[r²SCAN] SmRh2Sn4 (Pnma): mean Bader charge (Sm) = 1.46 e, mean Bader charge (Rh) = -1.06 e, mean Bader charge (Sn) = 0.17 e
[r²SCAN] Mg2As (I4/mmm): mean Bader charge (Mg) = 1.57 e, mean Bader charge (As) = -2.58 e
[r²SCAN] YAlSi (Cmcm): mean Bader charge (Y) = 1.55 e, mean Bader charge (Al) = 0.76 e, mean Bader charge (Si) = -2.31 e
[r²SCAN+rVV10] HfTa2Se4S2 (Pm): mean Bader charge (Hf) = 2.11 e, mean Bader charge (Ta) = 1.66 e, mean Bader charge (Se) = -0.82 e, mean Bader charge (S) = -1.07 e
[r²SCAN] Ca2Ni16Ga (R3m): mean Bader charge (Ca) = 1.37 e, mean Bader charge (Ni) = -0.20 e, mean Bader charge (Ga) = 0.43 e
[r²SCAN+rVV10] C4H5AgN2 (P21/c): mean Bader charge (Ag) = 0.51 e, mean Bader charge (C) = 0.45 e, mean Bader charge (N) = -1.29 e, mean Bader charge (H) = 0.06 e
[r²SCAN] Au5InSi (P4/mmm): mean Bader charge (Au) = -0.37 e, mean Bader charge (In) = 0.91 e, mean Bader charge (Si) = 0.97 e
[r²SCAN+rVV10] SrBi (C2/m): mean Bader charge (Sr) = 1.35 e, mean Bader charge (Bi) = -1.35 e